DFT results

Calculations on the neutral point defect V_S (site 1 of 5) in Hf2Zr2TaS10 [P-3m1] (45-atom simulation cell, with respect to the elemental phases) with r2SCAN+D3(BJ) yield an E_f of 3.97 eV.
With r2SCAN+rVV10, we obtain for the neutral point defect Sn_i in Hf4SnSe10 [C2/m] (30-atom simulation cell, with respect to the elemental phases) an E_f of 0.43 eV.